Simulation summary

Li4GeS4 (space group Pnma) (anion: S, start: crystal) was studied in r2SCAN, where its ΔE$_{hydrolysis}$ (to H$_{2}$S) equals -0.01 eV per H₂O.